Calculated properties

Compound  Space group  Method  Energy of formation [eV per atom]
alpha-NaSbS₂  -  r2SCAN+rVV10  -0.81
Li2CdZnP2  R3m  r2SCAN meta-GGA  -0.60
Al  Fm-3m  r2SCAN meta-GGA  0.00